compound  space group  system  functional  density of states within about 0.4 eV of the Fermi level [states/eV per atom]
trigonal Ti6CoS2  P31m, #157  neutral Ti vacancy (11-fold site), 27-atom cell  LDA  0.894
MgZr3N  Pmmm  As substituting for N, 1 in 6  HSE06  0.470